Computed values

Q: What does Boltzmann equation in r2SCAN, with Zn's mass set to 24.3 give for Mg4ZnO5 (C2/m, no. 12) (temperature: 300, mass of: Zn, mass: 24.3)?
A: The share of the lattice thermal conductivity that is tunnelling between modes at 300 K by the Boltzmann equation in r2SCAN, with one element's mass changed is 3.47 %, the share of the heat-carrying phonons' scattering that is by four-phonon collisions at 300 K by the Boltzmann equation in r2SCAN, with one element's mass changed is 9.8 %, the free path beyond which half of the heat is carried at 300 K by the Boltzmann equation in r2SCAN, with one element's mass changed is 40.8 nm, the lattice thermal conductivity along a at 300 K by the Boltzmann equation in r2SCAN, with one element's mass changed is 29.48 W/(m K), the lattice thermal conductivity along b at 300 K by the Boltzmann equation in r2SCAN, with one element's mass changed is 34.24 W/(m K) and the lattice thermal conductivity along c at 300 K by the Boltzmann equation in r2SCAN, with one element's mass changed is 27.95 W/(m K).

Q: What does HSE06 with spin-orbit coupling where it matters, over all directions give for CuAu-type InGaAs2?
A: The electron effective mass is 0.04 m_e.

Q: What does r²SCAN give for La4Ti5Si4O22 (C2/m, no. 12)?
A: The formation energy is -3.39 eV/atom.

Task: estimate the r2SCAN+rVV10 result for cesium trivanadate (P21/m, no. 11).
Answer: formation energy -2.59 eV/atom

Q: What does HSE give for orthorhombic calcium hafnate (Pnma, no. 62)?
A: The theoretical band gap is 6.17 eV.

Task: estimate the HSE result for magnesium tetraboride (Pnma, no. 62).
Answer: theoretical band gap 0.66 eV

Q: What does Boltzmann equation in r2SCAN give for ZnGa2GeN4 (I-42m, no. 121)?
A: The share of the lattice thermal conductivity that is tunnelling between modes at 300 K by the Boltzmann equation in r2SCAN is 0.22 %, the ratio of the best direction's lattice thermal conductivity to the worst's at 300 K by the Boltzmann equation in r2SCAN is 1.05, the lattice thermal conductivity in its worst direction at 300 K by the Boltzmann equation in r2SCAN is 84.70 W/(m K), the mean width of the phonons, as a share of their frequency, at 300 K by the Boltzmann equation in r2SCAN is 0.39 % and the mean lattice thermal conductivity in r2SCAN at 300 K is 86.0 W/(m K).

Task: estimate the r2SCAN+U result for MnPtSO6 (P-31c).
Answer: theoretical least direct gap 2.72 eV